compound & case & theory & remark & isotropic hyperfine parameter a(⁶⁹Ga) [MHz] & Ga-69 dipolar hyperfine constant A_dip (A∥ = A_iso + 2A_dip) [MHz] \\
\hline
wurtzite gallium(III) nitride & Fe–Cd complex (Fe_Ga–Cd_Ga), charge 0, spin 2, about C1 symmetry, nucleus: Ga with 4 N at 1.93 to 1.95 Å, 3.23 Å from the atom with the most spin & r2SCAN on HSE06 geometries & the isotropic part lacks core polarization; in a test radical the isotropic part was over 25% off the all-electron value & 21.8 & 2.07 \\